DFT results

According to vdW-DF-cx, P-site As (As(P)) in Ni2O5P in Fddd (1-in-4 replacement) (remark: doubtful: it includes the strain energy of another functional's geometry) has a ΔE_sub of 4.38 eV.
At the LAK level, TiPtAu in I4mm shows a D(E) averaged from about 0.4 eV below to about 0.4 eV above E_F of 0.404 states/eV per atom.